DFT results

According to HSE06 hybrid DFT, Ag2MnO6Se [R3, rhombohedral] (120° spin spiral) has a magnetization M of 0.00 μ_B/atom.